RPBE//r²SCAN+rVV10 predicts that the reaction 2 N(surface) + 3 H2O(g) → 3 O(surface) + 2 NH3(g) on initially bare GaN(10-10), after replacing 2 N by 3 O at 2.0 places per nm² (in-plane supercell area: 0.99 nm2) (remark: not checked against measurements) has an avg. reaction energy, zero to current coverage of -2.80 eV and a ΔE_r averaged over the coverage interval starting at 1.0 nm⁻² and ending at this coverage of -2.91 eV. r²SCAN+rVV10 gives the reaction OH(surface) + 1/2 Cl2(g) → Cl(surface) + 1/2 O2(g) + 1/2 H2(g) on half-OH, half-H terminated Ge(100)-(2×1) surface (one of each per dimer, every OH on the same side of the row) with Cl in place of 1.6 OH per nm² (in-plane supercell area: 1.28 nm2) (remark: this method missed its lab check on metals) an avg. reaction energy, zero to current coverage of 0.91 eV. rev-vdW-DF2//r²SCAN+rVV10 gives the reaction H2S(g) → S(surface) + H2(g) on S-adsorbed Ru(101̄0) (θ = 4.4 S/nm², initially adsorbate-free surface) (in-plane supercell area: 0.92 nm2) (remark: r2SCAN+rVV10 missed its lab check; r2SCAN+rVV10's magnetism here may be an artefact) an avg. reaction energy, zero to current coverage of -2.81 eV. r²SCAN+rVV10 predicts that the reaction O(surface) + 2 HCl(g) → 2 Cl(surface) + H2O(g) on initially clean α-Al₂O₃(11̄02) surface with 6.6 O atoms per nm² each replaced by 2 Cl (in-plane supercell area: 1.22 nm2) (remark: not checked against measurements; a rebuilt layer, which a real surface needn't reach) has an avg. reaction energy, zero to current coverage of -0.64 eV and a ΔE_r averaged over the coverage interval starting at 4.1 nm⁻² and ending at this coverage of 0.23 eV. RPBE//r²SCAN+rVV10 gives the reaction 1/2 N2(g) → N(surface) on initially bare Rh(100), after adsorbing 3.5 N per nm² (1.15 nm² cell) (remark: r2SCAN+rVV10 missed its lab check) an avg. reaction energy, zero to current coverage of -0.13 eV and a ΔE_r averaged over the coverage interval starting at 0.9 nm⁻² and ending at this coverage of -0.13 eV. rev-vdW-DF2//r²SCAN+rVV10 predicts that the reaction HBr(g) → Br(surface) + 1/2 H2(g) on Br-adsorbed Mo(100) (θ = 7.6 Br/nm², initially adsorbate-free surface) (in-plane supercell area: 0.79 nm2) (remark: r2SCAN+rVV10 missed its lab check; r2SCAN+rVV10's magnetism here may be an artefact) has an avg. reaction energy, zero to current coverage of -2.33 eV. r²SCAN+rVV10 predicts that the reaction HF(g) → HF(surface, split or whole) on β-Si₃N₄(101̄0) (4.5 NH₂ nm⁻², 4.5 NH nm⁻²) covered with 6.0 nm⁻² of adsorbed HF (in-plane supercell area: 1.32 nm2) (remark: not checked against measurements) has an avg. reaction energy, zero to current coverage of -1.43 eV and a ΔE_r averaged over the coverage interval starting at 4.5 nm⁻² and ending at this coverage of -1.11 eV.